Computed values

When Br6 Sr1 Tl1 U1 [P3̄1c, #163] is calculated with r2SCAN+U, the electron occupation of the 6s subshell per thallium atom is 2.0, the band center ε_6s − E_VBM of occupied Tl states is -5.10 eV, the electron occupation of the 6p subshell per thallium atom is 0.7, the electron occupation of the 6d subshell per uranium atom is 1.7, the electron occupation of the 5f subshell per uranium atom is 3.2 and the band center ε_5f − E_VBM of occupied U states is -0.08 eV.
When Al2 Ni5 Pt1 [Pbam, #55] is calculated with r2SCAN, the electron occupation of the 3d subshell per nickel atom is 8.8, the occupied Ni 3d band center relative to the Fermi level is -1.97 eV, the electron occupation of the 5d subshell per platinum atom is 9.0, the occupied Pt 5d band center relative to the Fermi level is -4.19 eV, the electron occupation of the 3p subshell per aluminum atom is 2.3 and the occupied Al 3p band center relative to the Fermi level is -4.49 eV.
We ran r2SCAN+rVV10 on Ba1 F1 Te1 [C2/m, #12] and found that its electron occupation of the 5p subshell per barium atom is 6.0, its band center ε_5p − E_VBM of occupied Ba states is -12.51 eV, its electron occupation of the 5s subshell per tellurium atom is 1.8, its band center ε_5s − E_VBM of occupied Te states is -10.17 eV, its electron occupation of the 5p subshell per tellurium atom is 4.7 and its band center ε_5p − E_VBM of occupied Te states is -1.59 eV.
We ran r2SCAN on As1 C2 Si1 V4 [P6̄m2, #187] and found that its electron occupation of the 4s subshell per arsenic atom is 1.6, its occupied As 4s band center relative to the Fermi level is -12.15 eV, its electron occupation of the 4p subshell per arsenic atom is 3.6 and its occupied As 4p band center relative to the Fermi level is -4.54 eV.